According to HISS, tetragonal NiCs₂Br₅ (100) in I4mm, tetragonal (film thickness 7.5 Å) has a max. atomic spin moment m_s of 1.269 μB.
According to r²SCAN, a two-dimensional crystal of monoclinic TlMoOI₄ in C2, monoclinic (layer count 1) (remark: not the ground state) has a max. atomic spin moment m_s of 0.480 μB.
According to optPBE-vdW, monoclinic Cd₈Sr₁₂GeP₁₅ in Cm, monoclinic (remark: doubtful) has a max. atomic spin moment m_s of 0.050 μB.
At the HSE06 level, a Se_Br center (site 1 of 2) in orthorhombic AuCs₄Br₃ in Cmmm, orthorhombic (1 of 12 replaced) (remark: doubtful: two programs disagree under PBEsol) shows a max. atomic spin moment m_s of 0.870 μB.
According to r²SCAN, rhombohedral RuRbF₆ (112̄0) in R3̄m, rhombohedral (film thickness 7.8 Å) has a max. atomic spin moment m_s of 1.823 μB.
At the r2SCAN+rVV10 level, triclinic VMnP₂O₈F₂ in P1̄, triclinic shows a max. atomic spin moment m_s of 3.423 μB.
According to HSE06, a Nb_La center in orthorhombic TaLaO₄ in Cmc2₁, orthorhombic (1 of 4 replaced) (remark: doubtful: differences from other cells or methods may come from unequal k-meshes, smearings or other settings) has a max. atomic spin moment m_s of 1.157 μB.
At the optB86b-vdW level, Zn14FeS6Se9 in P1 shows a max. atomic spin moment m_s of 3.265 μB.
At the r²SCAN level, hexagonal MnLa₄OSe₆ in P6₃mc, hexagonal shows a max. atomic spin moment m_s of 4.390 μB.
According to r2SCAN+D3(BJ), monoclinic TiCl₃ in C2/c, monoclinic has a max. atomic spin moment m_s of 0.826 μB.
At the SCAN+rVV10 level, tetragonal SnMnNa₂Se₄ in I4̄, tetragonal shows a max. atomic spin moment m_s of 4.362 μB.
According to LDA, a neutral Ge vacancy (next to 3 Te) in Ge2Bi2STe4 in R3m (36-atom cell) has a max. atomic spin moment m_s of 0.001 μB.
At the LDA+U level, Cs7Fe4F15 in P21/c shows a max. atomic spin moment m_s of 3.725 μB.
At the LDA level, a two-dimensional crystal of Mn₂CdBr₆ shows a max. atomic spin moment m_s of 4.779 μB.
At the HISS level, monoclinic PbFeSr₂O₆ in P2₁/c, monoclinic (remark: not the ground state) shows a max. atomic spin moment m_s of 3.597 μB.
According to vdW-DF-cx, tetragonal MnCs₃I₅ in I4/mcm, tetragonal has a max. atomic spin moment m_s of 4.391 μB.
At the PBEsol level, a Hf_W center in tetragonal WSrO₄ (with 25% hafnium) (remark: doubtful: this method may have relaxed the cell to another structure than the given one) shows a max. atomic spin moment m_s of 0.371 μB.
According to SCAN+rVV10, a Ru_Ga center in delafossite GaCuO₂ (with 25% ruthenium) (remark: doubtful: the run may have ended in a false, metastable or unconverged electronic or spin state) has a max. atomic spin moment m_s of 0.743 μB.
At the r²SCAN level, triclinic PdSi₁₅O₃₂ in P1, triclinic shows a max. atomic spin moment m_s of 0.762 μB.
At the SOGGA level, rhombohedral TaFeMg₂O₆ in R3, rhombohedral (remark: not the ground state) shows a max. atomic spin moment m_s of 3.965 μB.
At the r²SCAN level, rhombohedral CeCsS₂ in R3̄m, rhombohedral shows a max. atomic spin moment m_s of 0.918 μB.
According to HSE12s, trigonal CrLiCs₂Br₆ (112̄0) in P3̄m1, trigonal (film thickness 11.2 Å) has a max. atomic spin moment m_s of 3.108 μB.
At the MVS level, rhombohedral Al₃TmB₄O₁₂ in R32, rhombohedral shows a max. atomic spin moment m_s of 2.731 μB.
According to WC, tetragonal CrBO₄ in I4̄, tetragonal has a max. atomic spin moment m_s of 0.915 μB.
According to HSE06, BaV2CoO8 in P-3 has a max. atomic spin moment m_s of 1.126 μB.
According to r²SCAN, cubic RuEu₂H₆ (110) in Fm3̄m, cubic (film thickness 7.8 Å) has a max. atomic spin moment m_s of 6.572 μB.
At the r2SCAN+rVV10 level, cubic MoNaF₆ (001) in Fm3̄m, cubic (film thickness 4.2 Å) shows a max. atomic spin moment m_s of 0.591 μB.
At the LDA level, rhombohedral MnSc₂MgO₆ in R3̄, rhombohedral shows a max. atomic spin moment m_s of 2.866 μB.
At the PBEsol level, triclinic Zr₂CuNaF₁₁ in P1̄, triclinic shows a max. atomic spin moment m_s of 0.749 μB.
At the r2SCAN+rVV10 level, Cu5As2O10 in P-1 shows a max. atomic spin moment m_s of 0.701 μB.
According to DD-RSH-CAM, Pb substituting for Nb in BaNb2O6 in Pbam (25% Pb) has a max. atomic spin moment m_s of 0.513 μB.
At the HSE06 level, La substituting for Er in ErS in Fm-3m (1 in 16) (remark: not the ground state) shows a max. atomic spin moment m_s of 2.909 μB.